Simulation summary

1. Pu(TeO₃)₂ (#14): r2SCAN meta-GGA energy above hull 6 meV/atom, cohesive energy 4.65 eV/atom, density 7.18 g/cm³, formation energy with spin-orbit coupling -1.896 eV/atom
2. ScHf₃N₄ (#221): r2SCAN meta-GGA reflectance (450 nm) 78 %, reflectance (550 nm) 93 %, reflectance (633 nm) 95 %, reflectance (650 nm) 95 %